Computed values

A Ga atom (bonded to 4 O; 3.77 Å from the defect) at an O vacancy holding one H (charge -1; as H on metal; the missing O was bonded to 1 In, 1 Ga and 1 Zn; nearest metals Zn at 1.6 Å, Ga at 2.1 Å, In at 2.7 Å, In at 3.6 Å and In at 3.7 Å) in InGaZnO4 (amorphous, low density, 5.24 g/cm³) was studied in HSE06 on r2SCAN geometries (remark: such values missed their lab check; a learned potential made the glass; metals trap two of the electrons, and in HSE06 such forms are almost never as stable as charge +1; includes a lasting rearrangement of the glass), where its quadrupole interaction constant C_Q of the ⁷¹Ga nucleus equals -15.5 MHz. Within LAK on r2SCAN geometries, a Ga atom (bonded to 5 O; 3.91 Å from the defect) at an O vacancy holding two H (charge +2; as one H on metal and a hydroxyl; the missing O was bonded to 2 In, 1 Ga and 1 Zn; nearest metals Ga at 1.7 Å, In at 2.2 Å, Zn at 2.6 Å, In at 2.7 Å and Ga at 3.7 Å) in a-InGaZnO (In:Ga:Zn = 1:3:2) (remark: such values missed their lab check; a learned potential made the glass) is found to have a quadrupole interaction constant C_Q of the ⁷¹Ga nucleus of -12.6 MHz. A Ga atom (bonded to 4 O at 1.83 to 1.86 Å) in a-InGaZnO (In:Ga:Zn = 2:1:1) (sample 5, generated by quenching, no defect introduced) was studied in r2SCAN with semicore states (remark: such values missed their lab check; a learned potential made the glass), where its quadrupole interaction constant C_Q of the ⁷¹Ga nucleus equals 8.9 MHz. A Ga atom (bonded to 4 O and 1 H; to 5 O without the defect; 1.91 Å from the defect) at an O vacancy holding two H (charge 0; as two H on metals; the missing O was bonded to 1 In and 2 Ga; nearest metals Ga at 1.9 Å, Ga at 2.0 Å, In at 2.2 Å, In at 3.2 Å and Ga at 3.2 Å) in amorphous In-Ga mixed oxide with a molar In-to-Ga ratio of 1:1 was studied in LAK on r2SCAN geometries (remark: such values missed their lab check; a learned potential made the glass), where its quadrupole interaction constant C_Q of the ⁷¹Ga nucleus equals -20.7 MHz. A Ga atom (bonded to 4 O; 3.80 Å from the defect) at an O vacancy (charge +2; the missing O was bonded to 1 In and 2 Ga; nearest metals Ga at 2.0 Å, In at 2.4 Å, Ga at 2.5 Å, Ga at 3.4 Å and Ga at 3.7 Å) in amorphous In-Ga mixed oxide with a molar In-to-Ga ratio of 1:5 was studied in DFT-r2SCAN (remark: such values missed their lab check; a learned potential made the glass; the structure isn't a minimum in HSE06; includes a lasting rearrangement of the glass), where its quadrupole interaction constant C_Q of the ⁷¹Ga nucleus equals 28.0 MHz and its asymmetry parameter of the nuclear quadrupole interaction equals 0.28. Within LAK on r2SCAN geometries, a Ga atom (bonded to 4 O; 3.08 Å from the defect) at an O vacancy holding one H (charge -1; as H on metal; the missing O was bonded to 1 In and 2 Ga; nearest metals Ga at 1.5 Å, In at 1.6 Å, Ga at 2.3 Å, Ga at 3.3 Å and Zn at 3.6 Å) in a-InGaZnO (In:Ga:Zn = 1:4:1) (remark: such values missed their lab check; a learned potential made the glass; metals trap two of the electrons, and in HSE06 such forms are almost never as stable as charge +1) is found to have a quadrupole interaction constant C_Q of the ⁷¹Ga nucleus of 20.1 MHz. Within LAK on r2SCAN geometries, a Ga atom (neighbours O at 1.83, 1.89, 1.95 and 2.01 Å; H at 1.82 Å; nearest metal In at 3.03 Å; 1.82 Å from the defect) at interstitial H (charge -1; as H on metal; nearest metals Ga at 1.8 Å, In at 1.9 Å, Ga at 2.8 Å, In at 3.1 Å and In at 3.3 Å) in a-InGaZnO (In:Ga:Zn = 2:2:1) (remark: such values missed their lab check; a learned potential made the glass; usually not the lowest form at this charge) is found to have a quadrupole interaction constant C_Q of the ⁷¹Ga nucleus of 10.8 MHz and an asymmetry parameter of the nuclear quadrupole interaction of 0.73. Within LAK on r2SCAN geometries, a Ga atom (bonded to 4 O; 3.85 Å from the defect) at an O vacancy holding two H (charge +2; as one H on metal and a hydroxyl; the missing O was bonded to 2 In, 1 Ga and 1 Zn; nearest metals Zn at 2.0 Å, Ga at 2.1 Å, In at 2.5 Å, In at 2.9 Å and Ga at 3.2 Å) in amorphous In-Ga-Zn oxide (In:Ga:Zn = 1:2:1) (remark: such values missed their lab check; a learned potential made the glass; the sign means little, as η is near 1) is found to have a quadrupole interaction constant C_Q of the ⁷¹Ga nucleus of 17.6 MHz. Within DFT-r2SCAN, a Ga atom (bonded to 4 O; 3.62 Å from the defect) at interstitial H (charge -1; as a hydroxyl; nearest metals Zn at 2.5 Å, Ga at 2.6 Å, Zn at 2.6 Å, Zn at 2.6 Å and Zn at 2.6 Å) in amorphous Ga-Zn oxide (Ga:Zn = 1:1) (remark: such values missed their lab check; a learned potential made the glass; it may ionize in a larger cell; metals trap two of the electrons, and in HSE06 such forms are almost never as stable as charge +1; includes a lasting rearrangement of the glass) is found to have a quadrupole interaction constant C_Q of the ⁷¹Ga nucleus of -4.9 MHz and an asymmetry parameter of the nuclear quadrupole interaction of 0.77. Within HSE06 on r2SCAN geometries, a Ga atom (bonded to 4 O at 1.85 to 1.89 Å) in amorphous form of Ga2O3 (sample 3, generated by quenching, no defect introduced) (remark: such values missed their lab check; a learned potential made the glass) is found to have a quadrupole interaction constant C_Q of the ⁷¹Ga nucleus of 2.3 MHz. Within DFT-r2SCAN, a Ga atom (bonded to 5 O; 3.52 Å from the defect) at an O vacancy holding one H (charge -1; as H on metal; the missing O was bonded to 1 In, 1 Ga and 1 Zn; nearest metals Ga at 1.9 Å, Zn at 1.9 Å, In at 2.2 Å, In at 3.5 Å and Ga at 3.5 Å) in a-InGaZnO (In:Ga:Zn = 2:1:2) (remark: such values missed their lab check; a learned potential made the glass; it may ionize in a larger cell; metals trap two of the electrons, and in HSE06 such forms are almost never as stable as charge +1) is found to have a quadrupole interaction constant C_Q of the ⁷¹Ga nucleus of 11.5 MHz and an asymmetry parameter of the nuclear quadrupole interaction of 0.42. Within HSE06 on r2SCAN geometries, a Ga atom (bonded to 5 O; to 4 O without the defect; 3.07 Å from the defect) at an O vacancy holding one H (charge +1; as H on metal; the missing O was bonded to 2 Ga and 1 Zn; nearest metals Ga at 1.8 Å, Zn at 2.0 Å, Ga at 2.5 Å, Zn at 3.1 Å and Ga at 3.3 Å) in amorphous Ga-Zn mixed oxide with a molar Ga-to-Zn ratio of 2:1 (remark: such values missed their lab check; a learned potential made the glass) is found to have a quadrupole interaction constant C_Q of the ⁷¹Ga nucleus of 14.0 MHz. A Ga atom (bonded to 4 O; 3.44 Å from the defect) at an O vacancy (charge +2; the missing O was bonded to 1 Ga and 2 Zn; nearest metals Zn at 2.5 Å, Zn at 2.5 Å, Ga at 2.9 Å, Ga at 3.1 Å and Ga at 3.4 Å) in amorphous Ga-Zn mixed oxide with a molar Ga-to-Zn ratio of 1:2 was studied in HSE06 on r2SCAN geometries (remark: such values missed their lab check; a learned potential made the glass; includes a lasting rearrangement of the glass; the sign means little, as η is near 1), where its quadrupole interaction constant C_Q of the ⁷¹Ga nucleus equals 12.2 MHz. A Ga atom (bonded to 5 O; 3.23 Å from the defect) at interstitial H (charge -1; as H on metal; nearest metals In at 1.8 Å, In at 2.0 Å, Ga at 3.2 Å, In at 3.3 Å and Zn at 3.5 Å) in a-InGaZnO (In:Ga:Zn = 10:1:1) was studied in LAK on r2SCAN geometries (remark: such values missed their lab check; a learned potential made the glass; usually not the lowest form at this charge), where its quadrupole interaction constant C_Q of the ⁷¹Ga nucleus equals -21.0 MHz. A Ga atom (bonded to 4 O; 3.89 Å from the defect) (the higher in coupling of 2 such) at an O vacancy holding two H (charge 0; as two H on metals; the missing O was bonded to 4 In; nearest metals In at 1.9 Å, In at 2.2 Å, In at 2.4 Å, In at 2.4 Å and Ga at 3.4 Å) in a-InGaZnO (In:Ga:Zn = 3:1:2) was studied in LAK on r2SCAN geometries (remark: such values missed their lab check; a learned potential made the glass), where its quadrupole interaction constant C_Q of the ⁷¹Ga nucleus equals 21.0 MHz. Within HSE06 on r2SCAN geometries, a Ga atom (bonded to 4 O; to 5 O without the defect; 2.75 Å from the defect) at interstitial H (charge -1; as H on metal; nearest metals In at 1.9 Å, In at 1.9 Å, Ga at 2.7 Å, Zn at 3.0 Å and Zn at 3.0 Å) in amorphous In-Ga-Zn oxide (In:Ga:Zn = 3:1:1) (remark: such values missed their lab check; a learned potential made the glass; usually not the lowest form at this charge; includes a lasting rearrangement of the glass) is found to have a quadrupole interaction constant C_Q of the ⁷¹Ga nucleus of 22.7 MHz. Within DFT-r2SCAN, a Ga atom (with a share of the trapped electrons; neighbours O at 1.89, 1.93 and 1.96 Å; nearest metal In at 2.83 Å; 1.55 Å from the defect) at an O vacancy (charge 0; the missing O was bonded to 1 In, 2 Ga and 1 Zn; nearest metals Ga at 1.5 Å, In at 1.9 Å, Zn at 2.0 Å, Ga at 2.4 Å and In at 3.2 Å) in a-InGaZnO (In:Ga:Zn = 2:1:3) (remark: such values missed their lab check; a learned potential made the glass) is found to have a quadrupole interaction constant C_Q of the ⁷¹Ga nucleus of -17.6 MHz and an asymmetry parameter of the nuclear quadrupole interaction of 0.48. Within DFT-r2SCAN, a Ga atom (bonded to 5 O; 3.33 Å from the defect) at interstitial H (charge -1; as H on metal; nearest metals Zn at 1.8 Å, In at 1.8 Å, In at 2.8 Å, Ga at 2.9 Å and In at 3.0 Å) in a-InGaZnO (In:Ga:Zn = 4:1:1) (remark: such values missed their lab check; a learned potential made the glass; usually not the lowest form at this charge) is found to have a quadrupole interaction constant C_Q of the ⁷¹Ga nucleus of 8.2 MHz and an asymmetry parameter of the nuclear quadrupole interaction of 0.74. Within DFT-r2SCAN, a Ga atom (bonded to 5 O; 3.26 Å from the defect) at an O vacancy holding one H (charge +1; as H on metal; the missing O was bonded to 1 In and 2 Ga; nearest metals Ga at 2.1 Å, In at 2.3 Å, Ga at 2.7 Å, Ga at 3.3 Å and In at 3.5 Å) in amorphous In-Ga mixed oxide with a molar In-to-Ga ratio of 3:1 (remark: such values missed their lab check; a learned potential made the glass) is found to have a quadrupole interaction constant C_Q of the ⁷¹Ga nucleus of 9.2 MHz and an asymmetry parameter of the nuclear quadrupole interaction of 0.73. A Ga atom (bonded to 4 O; 3.65 Å from the defect) at interstitial H (charge +1; as a hydroxyl; nearest metals Zn at 2.5 Å, Zn at 2.6 Å, Zn at 2.6 Å, Zn at 2.9 Å and Zn at 3.0 Å) in a-InGaZnO (In:Ga:Zn = 1:1:2) was studied in LAK on r2SCAN geometries (remark: such values missed their lab check; a learned potential made the glass; includes a lasting rearrangement of the glass; the sign means little, as η is near 1), where its quadrupole interaction constant C_Q of the ⁷¹Ga nucleus equals -12.7 MHz. A Ga atom (bonded to 5 O; 3.64 Å from the defect) at an O vacancy (charge 0; the missing O was bonded to 4 Ga; nearest metals Ga at 1.8 Å, Ga at 2.1 Å, Ga at 2.3 Å, Ga at 2.3 Å and Ga at 3.2 Å) in amorphous In-Ga mixed oxide with a molar In-to-Ga ratio of 1:2 was studied in DFT-r2SCAN (remark: such values missed their lab check; a learned potential made the glass), where its quadrupole interaction constant C_Q of the ⁷¹Ga nucleus equals -15.8 MHz and its asymmetry parameter of the nuclear quadrupole interaction equals 0.81. Within HSE06 on r2SCAN geometries, a Ga atom (bonded to 5 O; 3.36 Å from the defect) at interstitial H (charge +1; as a hydroxyl; nearest metals In at 2.6 Å, In at 2.6 Å, In at 2.9 Å, In at 3.2 Å and Ga at 3.4 Å) in amorphous In-Ga mixed oxide with a molar In-to-Ga ratio of 2:1 (remark: such values missed their lab check; a learned potential made the glass) is found to have a quadrupole interaction constant C_Q of the ⁷¹Ga nucleus of 9.0 MHz. A Ga atom (bonded to 4 O at 1.80 to 1.89 Å) (the higher in coupling of 2 such) in amorphous In-Ga-Zn oxide (In:Ga:Zn = 2:3:1) (defect-free, quenched sample 1) was studied in LAK on r2SCAN geometries (remark: such values missed their lab check; a learned potential made the glass; the sign means little, as η is near 1), where its quadrupole interaction constant C_Q of the ⁷¹Ga nucleus equals 16.3 MHz.